Calculated properties

Task: estimate the r2SCAN+U result for Gd3UO4Cl4 (Pmm2).
Answer: formation energy -3.30 eV/atom

Q: What does r2SCAN+U give for Ni$_{3}$Cr(PO$_{4}$)$_{4}$ (Pm, #6)?
A: The formation energy is -1.95 eV/atom.